Computed values

DFT-r2SCAN gives half-Heusler LiInGe [F-43m] an absorption cross section per unit volume of a small sphere in water from 400 to 700 nm of 8.2 μm²/μm³ and an absorption cross section per unit volume of a small sphere in water from 700 to 1350 nm of 2.3 μm²/μm³.
DFT-r2SCAN predicts that MgHgSnS4 (magnesium mercury tin sulfide) [Imma] has a non-SOC r2SCAN band gap of 0.89 eV.
r2SCAN+rVV10 gives V3InSb5 (vanadium indium antimonide) [P6/mmm] a ΔH_f of -0.1 eV atom⁻¹.
DFT-r2SCAN gives Li3NpPu2S6 [C2/m] a distance to the convex hull of 18 meV/atom, a cohesive energy of 4.68 eV atom⁻¹ and a ρ of 6.00 g cm⁻³.
DFT-r2SCAN gives NbPd2Pt [Pmmn] a stiffness matrix element C44 of 82.0 GPa, a stiffness matrix element C55 of 76.6 GPa and a stiffness matrix element C66 of 37.2 GPa.
DFT-HSE06 predicts that SrCaSn2O6 (strontium calcium tin oxide) [Pmc21] has a computed smallest valence-to-conduction band separation at the same k-point of 3.92 eV, a computed SOC-corrected band gap of 3.83 eV and a computed direct band gap with SOC of 3.92 eV.
DFT-r2SCAN predicts that LiBaTl4 [Cmcm] has a 5d-projected local density of states at the Fermi level per eV per barium atom of 0.55, a 6s-projected local density of states at the Fermi level per eV per thallium atom of 0.062 and a 6p-projected local density of states at the Fermi level per eV per thallium atom of 0.44.
DFT-r2SCAN gives Ti2FeCo3 intermetallic [P-3m1] a volume per atom of 13 A^3/atom.
DFT-r2SCAN predicts that K3La2PrO6 (potassium lanthanum praseodymium oxide) [C2/m] has a lanthanum electric field gradient (V_zz) of 17.7 ×10²¹ V/m², a La quadrupolar asymmetry parameter η_Q of 0.00, a modulus of the lanthanum nuclear quadrupole coupling e²Qq/h of 88.4 MHz and a highest-frequency La NQR line of 18.9 MHz.
r2SCAN shifted to the HSE06 gap gives CuMgF6 (copper magnesium fluoride) [R-3] an ordinary refractive index at 589 nm of 2.69 and a refractive index along the c axis at 589 nm of 3.13.
r2SCAN+U gives SrMg14VO16 (strontium magnesium vanadium oxide) [Pmmm] a nearest-neighbour Mg–O distance of 1.94 Å, a nearest-neighbour V–O distance of 2.02 Å and a nearest-neighbour Sr–O distance of 2.17 Å.
DFT-r2SCAN predicts that Ca4RhGe (calcium rhodium germanide) [C2/c] has a 3d-projected local density of states at the Fermi level per eV per calcium atom of 0.32, a 4d-projected local density of states at the Fermi level per eV per rhodium atom of 0.18, a 4s-projected local density of states at the Fermi level per eV per germanium atom of 0.020 and a 4p-projected local density of states at the Fermi level per eV per germanium atom of 0.43.
r2SCAN+rVV10 predicts that La6MgTe8 (lanthanum magnesium telluride) [Fm-3m] has a DOS at the Fermi level (SOC included) of 0.34 per eV per atom.
DFT-r2SCAN gives YCo2SiP [I4mm] an absorption cross section per unit volume of a small sphere in water from 400 to 700 nm of 17 μm²/μm³ and an absorption cross section per unit volume of a small sphere in water from 700 to 1350 nm of 8.8 μm²/μm³.
DFT-r2SCAN gives type-VIII clathrate silicon a Si–Si nearest-neighbor distance of 2.34 Å.
DFT-r2SCAN predicts that Ni2B (dinickel boride) [Fm-3m] has an absorption cross section per unit volume of a small sphere in water from 400 to 700 nm of 18 μm²/μm³ and an absorption cross section per unit volume of a small sphere in water from 700 to 1350 nm of 5.2 μm²/μm³.
r2SCAN+rVV10 predicts that La4Te3S [Cmmm] has a 5d-projected electron count per La site in the occupied bands of 2.2, a 4f-projected electron count per La site in the occupied bands of 0.2, a centroid of the occupied La 4f PDOS (E_F = 0) of -2.15 eV, a 5s-projected electron count per Te site in the occupied bands of 1.6, a centroid of the occupied Te 5s PDOS (E_F = 0) of -12.09 eV and a 5p-projected electron count per Te site in the occupied bands of 4.4.
r2SCAN+rVV10 gives MgIn2Bi2 [Cm] a reflectance dip wavelength of 740 nm and a reflectance R(λ_dip) of 60 %.
r2SCAN+rVV10 predicts that BaYb2Se4 (barium ytterbium selenide) [Pnma] has an absolute local spin moment on Yb including SOC of 0.58 μB.
DFT-r2SCAN predicts that Ca2AuAs2 (calcium gold arsenide) [C2/m] has a CIE L* of 69, an a* coordinate in CIELAB color space of 3, a b* coordinate in CIELAB colour space of -4 and a C* of 5.
r2SCAN+rVV10 predicts that TiSnTe2 [R-3m] has a magnetic moment of 0.0 μ_B/atom.
DFT-r2SCAN gives La2Rh4As3P [P-4m2] a DOS at the Fermi level of 0.54 per eV per atom.
DFT-r2SCAN predicts that TaAlB (tantalum aluminum boride) [Cmcm] has a tantalum electric field gradient (V_zz) of -12.0 ×10²¹ V/m², a Ta quadrupolar asymmetry parameter η_Q of 0.55, a modulus of the tantalum nuclear quadrupole coupling e²Qq/h of 919 MHz, a highest-frequency Ta NQR line of 191 MHz, an aluminum electric field gradient (V_zz) of -0.89 ×10²¹ V/m² and an Al quadrupolar asymmetry parameter η_Q of 0.46.
r2SCAN+rVV10 predicts that Rb2KAlCl6 (rubidium potassium aluminum chloride) [Fm-3m] has a nearest-neighbour Al–Cl distance of 2.32 Å, a nearest-neighbour K–Cl distance of 2.89 Å and a nearest-neighbour Rb–Cl distance of 3.70 Å.